C15H10O2 in P-1, pressurized to 2 GPa
functional: r2SCAN+D3(BJ)
lowest zone-center optical phonon frequency (negative if imaginary): 43.01 cm-1

Au2InSn4 in R-3m
functional: DFT (PBEsol)
lowest zone-center optical phonon frequency (negative if imaginary): 31.84 cm-1

CoAg in P4/nmm
functional: r2SCAN meta-GGA
remark: doubtful: it relaxed to a cell whose proportions differ from the given one's by over 8%
lowest zone-center optical phonon frequency (negative if imaginary): 96.69 cm-1

CrNi5P in P4/mmm
functional: MACE-MPA-0 (machine-learned potential)
lowest zone-center optical phonon frequency (negative if imaginary): 137.1 cm-1

InAlTe2 in R-3m
functional: PET-OMAD-S (machine-learned potential)
lowest zone-center optical phonon frequency (negative if imaginary): 72.17 cm-1

Pb2HgS3 in Immm
functional: MACE-MPA-0 (machine-learned potential)
lowest zone-center optical phonon frequency (negative if imaginary): -72.44 cm-1

CaAgSn2 in P4/nmm
functional: PET-MAD-S 1.6 (machine-learned potential)
lowest zone-center optical phonon frequency (negative if imaginary): 29.82 cm-1

CuGaTi2O6 in R3
functional: MACE-MPA-0 (machine-learned potential)
lowest zone-center optical phonon frequency (negative if imaginary): 76.55 cm-1

LaPtAuGa2 in P4/nmm
functional: PET-MAD-S 1.6 (machine-learned potential)
lowest zone-center optical phonon frequency (negative if imaginary): 39.51 cm-1

C10H6Br6N2O2 in P-1
functional: SevenNet-0+D3(BJ) (machine-learned potential)
remark: doubtful: it relaxed to a cell whose proportions differ from the given one's by over 8%
lowest zone-center optical phonon frequency (negative if imaginary): 27.17 cm-1

WRhNi2 in I4/mmm
functional: DFT (PBEsol)
lowest zone-center optical phonon frequency (negative if imaginary): 141.2 cm-1

Li3GdSb2 in P-3m1
functional: PET-OMat-S (machine-learned potential)
lowest zone-center optical phonon frequency (negative if imaginary): 87.98 cm-1